Calculated properties

We ran rev-vdW-DF2 on C₂H₄/(2×2)-O/Ir(111) with a quarter monolayer of fcc-site O (molecular adsorbate, areal density 0.98 nm⁻²) (remark: not checked against measurements) and found that its E_ads (negative for stable adsorption) is -1.20 eV.

When a surface W atom (bonded to H and 10 W, and to Cl of the adsorbate; level with the adsorbate-free surface's top heavy atom) beside reacted HCl (split into Cl (on W) and H (on W)) on uncovered (110) face of tungsten (adsorbed at an areal density of 0.88/nm²) is calculated with PBEsol ΔSCF on r2SCAN+rVV10 geometries (remark: its lab check passed, but had no case like this; other products may be lower), the W 4f7/2 XPS peak position on a Fermi-referenced binding-energy scale calibrated with one measured line is 31.32 eV and the W 4f7/2 core-level shift with respect to the substrate line is -0.07 eV.

We ran rev-vdW-DF2//r2SCAN+rVV10 on the etch step (*O)3Si(CH3) + HCl(g) → (*O)3SiCl + CH4(g) (HCl replacing CH3) on a-SiO₂ with Si-CH₃ species at an areal density of 4.1 nm⁻² (at the Si atom initially coordinated to three O at 1.62, 1.64 and 1.67 Å and one C at 1.85 Å, breaking the 1.85 Å bond, 1.45 nm² supercell) (remark: not checked against measurements; one patch of a glass that a learned potential made; one site of one small amorphous model) and found that its pre-reaction adsorption energy (negative = favorable) is -0.31 eV.

When wurtzite-type ZnO with sodium substituted on 4.17% and scandium on 4.17% of the cation sites (fully relaxed Zn₄₄Na₂Sc₂O₄₈ supercell, one special quasi-random structure) is calculated with HSE06 (remark: not checked against measurements), the stiffened longitudinal acoustic velocity along c is 6.28 km s⁻¹.

When Rh on C's site in 3C-SiC [F-43m] (charge +1) is calculated with r2SCAN, the onsite force constant Φii of the rhodium atom along any direction is 23.5 eV/Å².

When a free-standing 0.23 nm thick (112) film of titanium trialuminide [I4/mmm] (D022 structure, 1 atomic layer, 300 K, current along [11-1]) is calculated with PBEsol on rescaled r2SCAN geometries (remark: not checked against measurements), the ballistic-limit G/W (chemical potential shift Δμ = -0.2 eV) is 3.43 G₀/nm, the ballistic-limit G/W (chemical potential shift Δμ = -0.1 eV) is 2.94 G₀/nm, the ballistic-limit G/W (chemical potential shift Δμ = +0.1 eV) is 2.96 G₀/nm and the ballistic-limit G/W (chemical potential shift Δμ = +0.2 eV) is 3.12 G₀/nm.

When an O atom (bonded to 1 Ga and 3 Zn; 3.14 Å from the defect) at an O vacancy (charge +2; the missing O was bonded to 1 Ga and 3 Zn; nearest metals Zn at 2.1 Å, Zn at 2.1 Å, Ga at 2.1 Å, Zn at 2.3 Å and Ga at 3.1 Å) in amorphous InGaZnO₄ (a-InGaZnO₄) is calculated with r2SCAN (remark: such values missed their lab check; a learned potential made the glass), the C_Q(¹⁷O) is 1.85 MHz and the ηQ is 0.85.

When the aqueous conversion of [Zn(C3H5O3)(H2O)5]⁺ (octahedral, singlet, ligand bound by 1 carboxyl O, protonated at alcohol O) to [Zn(C3H5O3)(H2O)3]⁺ (trigonal bipyramidal, singlet, ligand bound by 1 alcohol OH and 1 carboxyl O, protonated at coordinated alcohol O) (balanced by liquid water; ligand, in any protonation state: L-lactate) is calculated with r2SCAN-D4/SMD//B3LYP-D4 with no outer waters (remark: not checked against measurements), the standard free energy change ΔG° at 25 °C is 7.5 kJ mol⁻¹.

When the polar Pca2₁ phase of ZrO₂ with 6.25 cat.% Ni and compensating vacancies on 3.12% of O sites (zero stress, single Zr₃₀Ni₂O₆₂ SQS, homogeneous polarization switching via Pbcm, O ions crossing the cation planes) is calculated with PBEsol (remark: not checked against measurements), the polarization switching barrier is 139.3 meV per formula unit, the energy of the switched state relative to the initial state, with the dopant sites unchanged is 26.8 meV per formula unit and the Ps along c (ΔP/2) is 70.4 μC/cm2.

When the reaction [C5H7O2]* + Mo(PhEt)2 → [C5H7O2]Mo(PhEt)* + PhEt (Mo(PhEt)2 = bis(ethylbenzene)molybdenum) at a full inhibitor layer of acetylacetone (enol) (bound by Hacac + NH2* → C5H7O2* + NH3; 3.4 per nm²) on amorphous Si₃N₄ with 4.3×10¹⁴ cm⁻² NH₂ and 4.3×10¹⁴ cm⁻² NH (1.16 nm² supercell, gas pressure 10 Pa) is calculated with transition-state theory on r2SCAN+rVV10 (remark: not checked against measurements; from a constrained structure, not a true saddle; its edge-sharing tetrahedra may be unusually reactive; one patch of a glass that a learned potential made; the products lie above the transition state; the slab has a lower form; with estimated vibrations), the log10 of the site-normalized net reaction rate in s⁻¹ at 150 °C, with competing channels neglected is -16.3, the log10 of the site-normalized net reaction rate in s⁻¹ at 250 °C, with competing channels neglected is -13.8 and the log10 of the site-normalized net reaction rate in s⁻¹ at 350 °C, with competing channels neglected is -12.0.

When P_Al in α-aluminium oxide (charge -3, spin 1/2, about C1 symmetry, nucleus: O with 4 Al at 1.79 to 2.02 Å, 2.78 Å from the atom with the most spin) is calculated with HSE06 (remark: this charge is never the stable one), the oxygen-17 hyperfine interaction tensor eigenvalue closest to zero is -20.1 MHz, the ¹⁷O A-tensor eigenvalue of intermediate magnitude is -20.5 MHz, the principal component of A(¹⁷O) with the largest absolute value is -35.1 MHz and the core-polarisation term of the isotropic ¹⁷O HFCC is 3.28 MHz.

We ran ωB97X-D3(BJ) on gaseous GeH2(iPr)⁻ (singlet, anion of: dihydrido(isopropyl)germanium) and found that its net Hirshfeld charge on the Ge atom is -0.31 e, its Hirshfeld charge q per single-atom H ligand on the central Ge is -0.16 e and its isopropyl Hirshfeld charge is -0.37 e.

When substitutional Al_Hf defect at the (100) 180° domain wall of Pca2_1 HfO₂ (with the tetragonal pattern reversed and the polar layers in register, charge -1, defect at (0, 0, 0) of the non-polar parent's cell, one defect per 51 Å² of wall, wall moving with oxygen crossing the cation plane) is calculated with PBEsol on r2SCAN+rVV10 geometries (remark: not checked against measurements; the wall slides freely from some places; uncorrected for its images' field, which can attract the wall), the overall energy barrier for the domain wall to pass the defect, easier direction is 0.379 eV and the overall energy barrier for the domain wall to pass the defect, harder direction is 0.546 eV.

We ran r2SCAN on r2SCAN+rVV10 geometries on a vacuum-separated ZrO₂ (011) slab containing 8 cation planes and constructed from the non-centrosymmetric orthorhombic structure (space group Pca2_1) (polar axis ∥ c, double-sided H₂O adsorption at 4 per 38 Å² per face) (remark: the same calculation in r2SCAN+rVV10 missed its lab check; includes the effect of the field from its faces' net charge; rough, as the bare film leaves this phase) and found that its average adsorption energy E_ads per H₂O molecule, referenced to the clean slab (negative if favourable) is -0.967 eV.

When the aqueous cleavage of the Si-O bond of SiF3-OSO2OH (a cluster model of SiO2 in sulfuric acid) by water (helped by H3PO4) (3 additional explicit water molecules, 1 M etchant, associative mechanism) is calculated with LC-ωPBE-D3(BJ)/SMD//B3LYP-D4 (remark: this method missed its lab check), the Gibbs free energy of the reactant complex relative to the separated reactants at 25 °C is -48.2 kJ mol⁻¹, the activation free energy from the separated reactants to the first transition state (Si–O bond formation) at 25 °C is -32.7 kJ mol⁻¹, the free-energy difference at 25 °C (first intermediate, an adduct, minus separated reactants) is -61.5 kJ mol⁻¹, the free energy of the second transition state (formation of the Si–O bond) relative to the isolated reactants at 25 °C is -30.1 kJ mol⁻¹, the Gibbs free energy of the second intermediate (adduct) relative to the separated reactants at 25 °C is -67.1 kJ mol⁻¹ and the relative Gibbs energy of intermediate 3 (adduct, 25 °C, separated reactants = 0) is -56.4 kJ mol⁻¹.

We ran unimolecular rate theory on ωB97M-V//PBE0-D3(BJ) on gaseous AlH2(CH3O) (10 Pa mixed with 100 Pa of N₂) (remark: this method missed its lab check on main-group rates) and found that its log10(total rate constant/s⁻¹) for single-step unimolecular thermal decomposition at 100 °C is -14.8, its log10(total rate constant/s⁻¹) for single-step unimolecular thermal decomposition at 200 °C is -8.6, its log10(total rate constant/s⁻¹) for single-step unimolecular thermal decomposition at 300 °C is -4.6, its log10(total rate constant/s⁻¹) for single-step unimolecular thermal decomposition at 400 °C is -2.0 and its thermal decomposition temperature, defined by k = 0.01 s⁻¹ for total one-step unimolecular decomposition is 400 °C.